Calculated properties

formula & system & method & remark & binding energy (positive if bound) relative to interstitial H 4.7 Å into the monoclinic HfO2 (Fermi level at the CBM of monoclinic HfO2) [eV] \\
\hline
V_O–H complex near the m-HfO2(001)/a-SiO2 interface & interface 1, 5.9 Å deep in the monoclinic HfO2 & HSE06 & one site in one model; includes a wider rearrangement of the stack; its depth differs with its charge; not checked against measurements & 0.27 \\